A15 Mo3Pt in Pm-3n | DFT-HSE06 | density of states within about 0.4 eV of the Fermi energy 0.762 states/eV per atom
Ta3WS7Se in Cm, neutral Ta vacancy (site 3 of 3), 36-atom cell | SOGGA | density of states within about 0.4 eV of the Fermi energy 0.506 states/eV per atom
Co2Si2Zr in I4/mmm | rMS-RPBEl | density of states within about 0.4 eV of the Fermi energy 0.482 states/eV per atom
orthorhombic palladium monosilicide | r2SCAN+rVV10 | density of states within about 0.4 eV of the Fermi energy 0.262 states/eV per atom
cubic titanium trialuminide, W_Ti, doped with 25% tungsten | HISS | density of states within about 0.4 eV of the Fermi energy 0.457 states/eV per atom
BaFe2Al9 in P6/mmm | SG4 | density of states within about 0.4 eV of the Fermi energy 0.591 states/eV per atom
Al5Cu7Ti in C2, Zn_Al (next to 6 Cu), 1 out of 10 | DFT-PBEsol | density of states within about 0.4 eV of the Fermi energy 0.387 states/eV per atom
Co9MnV2 in P4/mmm | LDA (VWN) | density of states within about 0.4 eV of the Fermi energy 1.326 states/eV per atom
Ni4Pd3PtSi8 in Pm | DFT-HSE06 | density of states within about 0.4 eV of the Fermi energy 0.204 states/eV per atom
CoMn2Ni8Pt in P2/m | PBEsol+SOC | density of states within about 0.4 eV of the Fermi energy 1.373 states/eV per atom | maximum local spin moment 3.180 μB | magnitude of the largest atomic orbital magnetic moment 0.097 μB
Ca2Ir3O8 in R-3m, neutral Ca_i, 26 atoms per supercell | optB88-vdW (remark: doubtful: the average over energy may be far from the value at the Fermi level itself, and can even change the other way) | density of states within about 0.4 eV of the Fermi energy 0.396 states/eV per atom
Sc7Te in Cmcm, I_Te, 1 out of 4 | r2SCAN+SOC | density of states within about 0.4 eV of the Fermi energy 1.181 states/eV per atom
AgAuCo4Zr6 in I4/mmm | DFT-HSE06 (remark: doubtful: the cells may be in different spin or electronic states, so their differences needn't come from the stated change) | density of states within about 0.4 eV of the Fermi energy 0.874 states/eV per atom
La4PSb3 in Cmmm | DFT (LDA) | density of states within about 0.4 eV of the Fermi energy 0.208 states/eV per atom
HfZrGe2 in R-3m | DFT (LDA) | density of states within about 0.4 eV of the Fermi energy 0.281 states/eV per atom
Mg4Ta3TiN8 in R-3m | DFT-HSE06 | density of states within about 0.4 eV of the Fermi energy 0.213 states/eV per atom
B6NbTa2 in P-31m | DFT-r2SCAN | density of states within about 0.4 eV of the Fermi energy 0.308 states/eV per atom
palladium ditelluride in P-3m1, Re_Pd, 1 out of 9 | DFT-r2SCAN | density of states within about 0.4 eV of the Fermi energy 0.477 states/eV per atom
Al4Ga3Sr2Zn in P-4m2, Hg_Ga (4-fold site), 1 out of 12 | r2SCAN+SOC | density of states within about 0.4 eV of the Fermi energy 0.242 states/eV per atom
YNiAu in P21/c | DFT-r2SCAN | density of states within about 0.4 eV of the Fermi energy 0.633 states/eV per atom
AlHf2Zr3 in Amm2 | DFT-HSE06 | density of states within about 0.4 eV of the Fermi energy 0.557 states/eV per atom
HfMn8Ta3 in P3m1, Co_Mn (site 4 of 4), doped with 4.17% cobalt | r2SCAN+rVV10 (remark: doubtful: the cells may be in different spin or electronic states, so their differences needn't come from the stated change) | density of states within about 0.4 eV of the Fermi energy 0.843 states/eV per atom | spin polarization near the Fermi level 5.35 % | total spin moment ms of the cell 28.87 μB
As5HfLa4 in I4 | DFT-r2SCAN (remark: doubtful: the cell isn't fully relaxed) | density of states within about 0.4 eV of the Fermi energy 0.253 states/eV per atom
AlLaZn in P4/nmm | HSEsol | density of states within about 0.4 eV of the Fermi energy 0.633 states/eV per atom
GaIr4TiZn2 in P4/mmm, Mo_Ti, 1 out of 4 | r2SCAN+SOC | density of states within about 0.4 eV of the Fermi energy 0.226 states/eV per atom
Mg5PdZn2 in Fmmm, Au substituting for Pd, 1 in 8 | HSE03 | density of states within about 0.4 eV of the Fermi energy 0.290 states/eV per atom
RhPdIn2 in P4/mmm, neutral Pd-on-In antisite, 32-atom cell | DFT-HSE06 | density of states within about 0.4 eV of the Fermi energy 0.324 states/eV per atom
Ca4Ir4O13S in P1, middle pair | DFT-HSE06 (remark: doubtful: the cells may differ in a second way, such as a distortion that only some of them made, so their differences needn't come from the stated change) | density of states within about 0.4 eV of the Fermi energy 0.287 states/eV per atom
Pt7Sc3Si4 in P-1, Hf_Sc (16-fold site), 1 out of 6 | DFT-r2SCAN | density of states within about 0.4 eV of the Fermi energy 0.447 states/eV per atom
Se8Sn3Te in R-3m | DFT (LDA) | density of states within about 0.4 eV of the Fermi energy 0.197 states/eV per atom
NbPt2S8Sn in C2/m, neutral V_S (site 3 of 4), 24 atoms per supercell | TM | density of states within about 0.4 eV of the Fermi energy 0.324 states/eV per atom
CuAl2-type NiTa2 | WC | density of states within about 0.4 eV of the Fermi energy 0.931 states/eV per atom